[revTPSS] Mg7HgO8 (Pmmm): effective mass of electrons = 0.33 m0
[DFT (PBEsol)] Mg2CdZnSe4 (Amm2): effective mass of electrons = 0.13 m0
[hybrid DFT (HSE06)] cesium nitrate (R3m, rhombohedral): effective mass of electrons = 2.13 m0
[DFT (r2SCAN)] Al4TiO8 (C2/m, monoclinic) (remark: doubtful): effective mass of electrons = 2.03 m0
[DFT (LDA)] AgCuZnSiTe4 (I-4, tetragonal) (remark: doubtful): effective mass of electrons = 0.23 m0
[DFT (PBEsol)] K2AgOI (P4/mmm, tetragonal): effective mass of electrons = 0.32 m0
[DFT (r2SCAN)] AgAlSiTeSe3 (P1, triclinic): effective mass of electrons = 0.24 m0
[SCAN+rVV10] ordered In0.25Al0.75P0.5Sb0.5 (Cm, monoclinic): effective mass of electrons = 0.31 m0
[DFT (LDA)] ordered SiS0.5Se1.5 (C2, monoclinic) (remark: doubtful): effective mass of electrons = 0.45 m0
[DFT (PBEsol)] GdMoN3 (Cmcm, orthorhombic): effective mass of electrons = 0.78 m0
[DFT (r2SCAN)] LiSrBi (P63/mmc): effective mass of electrons = 0.36 m0
[AM05] LiAgIn2S4 (I-4, tetragonal): effective mass of electrons = 0.20 m0
[DFT (r2SCAN)] BaCaSn2O6 (Imm2): effective mass of electrons = 0.33 m0
[TPSS] Na2MgC2O6 (R-3m, rhombohedral): effective mass of electrons = 0.86 m0
[DFT (r2SCAN)] AsInO3 (Pna2_1, orthorhombic): effective mass of electrons = 1.02 m0
[DFT (PBEsol)] In2AlP2As (Cm, monoclinic): effective mass of electrons = 0.07 m0